Calculated properties

[r2SCAN+rVV10//rev-vdW-DF2] the reaction MoCp2Cl2(g) + 10/3 N2O(g) → Mo(s) + 4/3 CpH(g) + 10/3 CO(g) + 10/3 N2(g) + 2 HCl(g) (remark: this method missed its lab check, putting depositions too far uphill): electronic energy of reaction = -2.57 eV, Gibbs free energy of reaction at 200 °C and 1 bar partial pressure of each gas = -7.50 eV, Gibbs free energy of reaction at 300 °C and 1 bar partial pressure of each gas = -8.41 eV, Gibbs free energy of reaction at 400 °C and 1 bar partial pressure of each gas = -9.31 eV
[RPBE//rev-vdW-DF2] the reaction Co(tmeda)Cl2(g) + 2/7 (CH3)2NNH2(g) → Co(s) + 6/7 tmeda(g) + 1/7 CH3N(CH3)CHCHN(CH3)CH3(g) + 4/7 HCN(g) + 2 HCl(g), tmeda: tetramethylethylenediamine (remark: this method missed its lab check, putting depositions too far uphill): electronic energy of reaction = 1.33 eV, Gibbs free energy of reaction at 200 °C and 1 bar partial pressure of each gas = -0.55 eV, Gibbs free energy of reaction at 300 °C and 1 bar partial pressure of each gas = -0.87 eV, Gibbs free energy of reaction at 400 °C and 1 bar partial pressure of each gas = -1.19 eV